At the r2SCAN level, amorphous Fe58Co28Zr14 (remark: a learned potential made the glass) shows a density of 7.801 g/cm3, a mean number of nearest neighbours of 12.65, a mean bond distance of 2.658 Å and an energy of formation ΔEf of 0.009 eV/atom. According to r2SCAN+rVV10, amorphous Hf35Te65 oxide (remark: a learned potential made the glass) has a density of 6.530 g/cm3, an elastic modulus of 61.575 GPa, an avg. CN of cations of 4.798, a mean bond distance of 2.027 Å and an energy of formation ΔEf of -2.011 eV/atom. At the r2SCAN+rVV10 level, amorphous Ge42Si22Te36 (remark: a learned potential made the glass) shows a density of 4.90 g/cm3. At the a learned potential level, amorphous Te69.7Se11.3Sb11Ge8 shows a density of 5.584 g/cm3, an atomic density (N) of 28.732 atoms/nm³ and a mean number of nearest neighbours per atom of 2.631. According to r2SCAN+rVV10, amorphous Se61Ge39 (remark: a learned potential made the glass) has a density of 4.45 g/cm3. According to r2SCAN+rVV10, amorphous Zn0.6In0.4O1.2 (remark: a learned potential made the glass) has a density of 6.16 g/cm3. According to r2SCAN, amorphous Fe79B8P7Co6 (remark: a learned potential made the glass) has a density of 7.39 g/cm3. According to r2SCAN+rVV10, amorphous Ge45Te39Se16 (remark: a learned potential made the glass) has a density of 5.275 g/cm3, an elastic modulus of 27.342 GPa, a mean number of nearest neighbours of 2.896, a mean bond distance of 2.630 Å and an energy of formation ΔEf of -0.003 eV/atom. At the r2SCAN+rVV10 level, amorphous Sb35Te65 (remark: a learned potential made the glass) shows a density of 5.898 g/cm3, an elastic modulus of 20.973 GPa, a mean number of nearest neighbours of 2.672 and an energy of formation ΔEf of 0.011 eV/atom. According to r2SCAN+rVV10, amorphous Se61Ge17Sb13As9 (remark: a learned potential made the glass) has a density of 4.551 g/cm3, an elastic modulus of 16.467 GPa, a mean number of nearest neighbours of 2.573, a mean bond distance of 2.468 Å and an energy of formation ΔEf of -0.166 eV/atom. According to r2SCAN+rVV10, amorphous Nb2O5-La2O3-HfO2 (29.1 mol% Nb2O5 and 28.3 mol% La2O3, balance HfO2) (remark: a learned potential made the glass) has a density of 6.46 g/cm3. According to r2SCAN, amorphous Mo77Cu23 (remark: a learned potential made the glass; some cells are partly ordered) has a density of 9.73 g/cm3. At the r2SCAN level, amorphous Cu74Y26 (remark: a learned potential made the glass) shows a density of 7.11 g/cm3. According to r2SCAN+rVV10, amorphous Al2O3/P2O5-doped SiO2 (5.4 mol% Al2O3 and 3.3 mol% P2O5) (remark: a learned potential made the glass; the cells have voids) has a density of 2.26 g/cm3. At the r2SCAN+rVV10 level, amorphous SiO2-P2O5-CaO-Y2O3 (11.4 mol% CaO, 8.6 mol% P2O5 and 5.7 mol% Y2O3, balance SiO2) (remark: a learned potential made the glass) shows a density of 2.638 g/cm3, an elastic modulus of 63.658 GPa, an avg. CN of cations of 4.361, a mean bond distance of 1.802 Å and an energy of formation ΔEf of -2.999 eV/atom. At the r2SCAN+rVV10 level, amorphous Nb2O5-doped TiO2 (24.2 mol% Nb2O5) (remark: a learned potential made the glass) shows a density of 4.19 g/cm3.